DFT results

formula & symmetry & theory & result \\
\hline
Zr$_{2}$Ni$_{2}$Sn & P4/mbm & r²SCAN & current spin polarization P (majority minus minority) 0.0 %; smallest principal plasma frequency 2.43 eV; plasma frequency maximized over polarization directions 5.34 eV; resistivity–mean free path product 16.7 10⁻¹⁶ Ω m²; resistivity times electron mean free path along the axis where the product is smallest 8.1 10⁻¹⁶ Ω m²; resistivity–mean free path product along the least favorable axis 36.1 10⁻¹⁶ Ω m² \\
Ca$_{2}$MgPt$_{2}$ & Immm & GGA-PBEsol & electron-phonon resistivity at 300 K along the direction of highest conductivity 7.96 μΩ-cm; electrical resistivity anisotropy ratio (max/min) 1.53; phonon-limited electrical resistivity at 77 K from the Ziman formula 1.68 μΩ-cm; phonon-limited temperature coefficient of resistivity α (300 K) 0.35 % per K; τ$_{Drude}$(300 K) 22.0 fs; ħω_p (PBEsol) 4.93 eV \\